Simulation summary

With rev-vdW-DF2, we obtain for the O in-diffusion saddle point for the Si termination of NiSi2(111) (O coverage 2.0 atoms/nm², between the most stable surface site and the most stable subsurface site up to 2.58 Å deep) a ν_⊥(O) (lower of two modes perpendicular to the path, fixed host) of 317 cm^-1 and a higher of the two O vibrational frequencies perpendicular to the path (host atoms fixed) of 636 cm^-1.
Calculations on subsurface interstitial O under the Al/Co-terminated CoAl(110) surface (the most weakly bound atom of an adsorbed layer of 10.3 O atoms/nm² (7 per cell), with the others left on the surface, most stable site up to 2.15 Å deep) with rev-vdW-DF2 (remark: metastable, as a structure with another adatom moved lies lower) yield an O vibrational frequency (lowest of three modes, frozen lattice) of 385 cm^-1, an intermediate frequency among the three frozen-host vibrational modes of the oxygen atom of 434 cm^-1 and an O local vibrational mode (LVM) frequency, highest of three, host frozen of 652 cm^-1.
Calculations on subsurface O_i beneath Al/Ni-terminated NiAl(110) (O coverage 5.7 atoms/nm² (4 per cell), most weakly bound atom at its most stable site 2.15–4.3 Å below the surface, the rest staying adsorbed) with rev-vdW-DF2 yield an O vibrational frequency (lowest of three modes, frozen lattice) of 349 cm^-1, an intermediate frequency among the three frozen-host vibrational modes of the oxygen atom of 438 cm^-1 and an O local vibrational mode (LVM) frequency, highest of three, host frozen of 451 cm^-1.
With rev-vdW-DF2, we obtain for atomic O on the Si-terminated tetragonal MoSi2(112) surface (1.2 × 10¹⁴ O atoms/cm², lowest-energy position) an O vibrational frequency (lowest of three modes, frozen lattice) of 191 cm^-1, an intermediate frequency among the three frozen-host vibrational modes of the oxygen atom of 519 cm^-1 and an O local vibrational mode (LVM) frequency, highest of three, host frozen of 574 cm^-1.
With rev-vdW-DF2, we obtain for interstitial O in the Ta(110) subsurface (1.6 O/nm², most stable site at depth ≤ 2.15 Å) an O vibrational frequency (lowest of three modes, frozen lattice) of 309 cm^-1, an intermediate frequency among the three frozen-host vibrational modes of the oxygen atom of 341 cm^-1 and an O local vibrational mode (LVM) frequency, highest of three, host frozen of 621 cm^-1.
With rev-vdW-DF2, we obtain for atomic oxygen incorporated interstitially just below the Si-terminated (10-12) facet of TaSi2 (O coverage 4.9 atoms/nm² (5 per cell), most weakly bound atom at its most stable site 2.15–4.3 Å below the surface, the rest staying adsorbed) an O vibrational frequency (lowest of three modes, frozen lattice) of 283 cm^-1, an intermediate frequency among the three frozen-host vibrational modes of the oxygen atom of 457 cm^-1 and an O local vibrational mode (LVM) frequency, highest of three, host frozen of 686 cm^-1.
Calculations on an extra O atom in amorphous Ta2N (in one cell, at the most stable site, with nearby atoms Ta 2.07, Ta 2.13, Ta 2.27, Ta 2.30 Å away) with r²SCAN (remark: a most stable site has a host atom moved to another place, and a lower one may have been missed; a learned potential made the glass) yield an O vibrational frequency (frozen host, lowest of three modes) of 320 cm^-1, a partial-Hessian vibrational frequency (only the O atom displaced, middle of three modes) of 399 cm^-1 and a ν_max of the three O modes (host fixed) of 467 cm^-1.
Calculations on the transition state for diffusion of O into the Al/Sc-terminated Al3Sc(111) surface (the most weakly bound atom of an adsorbed layer of 10.3 O atoms/nm² (9 per cell), with the others left on the surface, between its most stable site up to 2.15 Å deep and that 2.15 to 4.3 Å deep) with rev-vdW-DF2 (remark: the layer reconstructs the surface, and other reconstructions may be lower) yield a ν_⊥(O) (lower of two modes perpendicular to the path, fixed host) of 289 cm^-1 and a higher of the two O vibrational frequencies perpendicular to the path (host atoms fixed) of 489 cm^-1.
With rev-vdW-DF2, we obtain for the transition state for O diffusion into Ir(111) (5.2 at./nm² of adsorbed O (3 per simulation cell), path linking the weakest-bound atom's most stable surface and subsurface (to 2.15 Å depth) sites, others as surface spectators) (remark: rough, as the saddle is mainly a motion of other atoms) a ν_⊥(O) (lower of two modes perpendicular to the path, fixed host) of 506 cm^-1 and a higher of the two O vibrational frequencies perpendicular to the path (host atoms fixed) of 546 cm^-1.
Calculations on the transition state for diffusion of O into the Rh(111) surface (1.8 O atoms/nm², between its most stable site on the surface and that up to 2.15 Å deep) with rev-vdW-DF2 yield a ν_⊥(O) (lower of two modes perpendicular to the path, fixed host) of 409 cm^-1 and a higher of the two O vibrational frequencies perpendicular to the path (host atoms fixed) of 619 cm^-1.
Calculations on the O in-diffusion saddle point for the Si termination of Mo3Si(110) (O coverage 1.5 atoms/nm², between the most stable surface site and the most stable subsurface site up to 2.15 Å deep) with rev-vdW-DF2 yield a ν_⊥(O) (lower of two modes perpendicular to the path, fixed host) of 384 cm^-1 and a higher of the two O vibrational frequencies perpendicular to the path (host atoms fixed) of 684 cm^-1.
Calculations on O at a subsurface interstitial site of Si-terminated C54-TiSi2(111) (axes a < b < c, the most weakly bound atom of an adsorbed layer of 4.4 O atoms/nm² (3 per cell), with the others left on the surface, most stable site up to 2.15 Å deep) with rev-vdW-DF2 (remark: the clean surface is partly reconstructed; metastable, as a structure with a displaced host atom lies lower) yield an O vibrational frequency (lowest of three modes, frozen lattice) of 327 cm^-1, an intermediate frequency among the three frozen-host vibrational modes of the oxygen atom of 425 cm^-1 and an O local vibrational mode (LVM) frequency, highest of three, host frozen of 612 cm^-1.
With r²SCAN, we obtain for an additional O atom in a-Ru37Ta37N26 (in one cell, at the most stable site, with nearby atoms Ru 2.04, Ta 2.05, Ta 2.11, Ta 2.12 Å away) (remark: a learned potential made the glass) an O vibrational frequency (frozen host, lowest of three modes) of 460 cm^-1, a partial-Hessian vibrational frequency (only the O atom displaced, middle of three modes) of 505 cm^-1 and a ν_max of the three O modes (host fixed) of 541 cm^-1.
With rev-vdW-DF2, we obtain for the transition state for diffusion of O into the Ru/Si-terminated CsCl-type RuSi(110) surface (the most weakly bound atom of an adsorbed layer of 5.5 O atoms/nm² (4 per cell), with the others left on the surface, between its most stable site on the surface and that 2.15 to 4.3 Å deep) (remark: the layer reconstructs the surface, and other reconstructions may be lower) a ν_⊥(O) (lower of two modes perpendicular to the path, fixed host) of 539 cm^-1 and a higher of the two O vibrational frequencies perpendicular to the path (host atoms fixed) of 609 cm^-1.
Calculations on the transition state for diffusion of O into the Pd(111) surface (1.7 O atoms/nm², between its most stable site up to 2.15 Å deep and that 2.15 to 4.3 Å deep) with rev-vdW-DF2 yield a ν_⊥(O) (lower of two modes perpendicular to the path, fixed host) of 615 cm^-1 and a higher of the two O vibrational frequencies perpendicular to the path (host atoms fixed) of 616 cm^-1.
Calculations on atomic O on the Al/Ir-terminated IrAl(110) surface (the most weakly bound atom of an adsorbed layer of 9.8 O atoms/nm² (5 per cell), with the others left on the surface, most stable site) with rev-vdW-DF2 yield an O vibrational frequency (lowest of three modes, frozen lattice) of 196 cm^-1, an intermediate frequency among the three frozen-host vibrational modes of the oxygen atom of 440 cm^-1 and an O local vibrational mode (LVM) frequency, highest of three, host frozen of 611 cm^-1.